According to rev-vdW-DF2, ZrCp(NMe2)3 adsorbed on bare RuAl(110) (coverage 1.00 per nm², intact) has a closest bonding distance of adsorbate N to surface Ru of 2.22 angstrom.